Simulation summary

compound; space group; system; theory; paramagnetic-state persistent on-site moment (one Cartesian component) from dynamical mean-field theory on the frontier bands [μ_B]
Ti2O3; Pbcn; bands: r2scan, kelvin: 600; r2SCAN+DMFT on the frontier bands at 600 K, paramagnetic; 1
VS; P63/mmc; bands: r2scan, kelvin: 600; r2SCAN+DMFT on the frontier bands at 600 K, paramagnetic; 2.8